Within r2SCAN, the CsCl-type RuAl Σ75 (3 -4 0)/(2 -11 10) asymmetric grain boundary (52.2°) decorated with C interstitials (rank 16 among 125 sites, lowest MLIP energy first, solute density 0.75 nm⁻²) (remark: not checked against measurements) is found to have an impurity segregation energy measured from its most stable position in bulk RuAl (negative if trapped) of -0.48 eV.